{"compound": "Cs3KH4", "space_group": "Cmmm, #65", "method": "r2SCAN+rVV10", "electron density-of-states effective mass [m_e]": 0.51, "effective conduction band density of states (300 K) [per cm³]": 9.1e+18, "ΔE to next CB [eV]": 0.20, "hole eff. mass [m_e]": 0.82, "hole DOS mass m_dh [m_e]": 1.1, "VB effective density of states at room temperature [per cm³]": 3.1e+19}
{"compound": "Cu(O2)F2", "space_group": "C2/m, #12", "method": "r2SCAN+rVV10", "average QTAIM charge of Cu [e]": 1.39, "average QTAIM charge of O [e]": 0.00, "average QTAIM charge of F [e]": -0.69}
{"compound": "selenium tetrafluoride (SeF4)", "space_group": "P212121, #19", "method": "r2SCAN+rVV10", "hole mass parallel to the c-axis [m_e]": 1.5, "hole effective mass along the b axis [m_e]": 2.7, "m*_h,a [m_e]": 3.5}
{"compound": "Li15(NH)7(NH2)", "space_group": "Pc, #7", "method": "r²SCAN", "effective mass of electrons [m_e]": 0.62}
{"compound": "SrMnCr2O8", "space_group": "P-3m1, #164", "method": "r2SCAN+U", "B/G": 3.03, "P-wave velocity V_P [km s⁻¹]": 5.25, "transverse speed of sound [km s⁻¹]": 2.51, "v_m [km s⁻¹]": 2.83, "Debye characteristic temperature [K]": 342, "minimal lattice thermal conductivity (k_min) [W/(m·K)]": 0.94}
{"compound": "BaFe3Ge2", "space_group": "P63/mmc", "method": "r²SCAN", "unscreened plasma frequency [eV]": 3.32, "rms Fermi velocity ⟨v_F²⟩^(1/2) [×10⁵ m/s]": 3.56, "product of resistivity and mean free path [×10⁻¹⁶ Ω m²]": 18.5, "minimum unscreened plasma frequency [eV]": 1.22, "maximum plasma frequency [eV]": 3.97, "ρ_0λ along the best axis [×10⁻¹⁶ Ω m²]": 13.3}
{"compound": "NbFeOsAl", "space_group": "F-43m, #216", "method": "HSE", "theoretical energy band gap [eV]": 0.90}
{"compound": "CaY3Ga2", "space_group": "Pmc21, #26", "method": "r²SCAN", "Ca-3d N(E_F) per eV per Ca atom": 0.21, "Y-4d N(E_F) per eV per Y atom": 0.69, "Ga-4s N(E_F) per eV per Ga atom": 0.010, "Ga-4p N(E_F) per eV per Ga atom": 0.17}